Simulation summary

We ran DFT-r2SCAN on sodium diffusion via vacancies in copper dialuminide (I4/mcm) (Al-site substitutional–vacancy pair, vacancy also on the Al site) and found that its local magnetic moment on Na in the most stable configuration is 0.0 μ_B, its relaxation volume in the lowest-energy state is -0.2 Å³, its minimum Na-Al distance in the ground state is 2.88 angstrom and its minimum Na-Cu distance in the ground state is 3.21 angstrom. When sodium diffusion via vacancies in nickel monoaluminide (Pm-3m) (Ni-site substitutional–vacancy pair, vacancy also on the Ni site) is calculated with DFT-r2SCAN, the magnetic moment of Na at the transition state is 0.0 μ_B, the relaxation volume at the saddle point is 14.3 Å³, the d_min(Na-Al) at the TS is 2.59 angstrom and the d_min(Na-Ni) at the TS is 2.79 angstrom.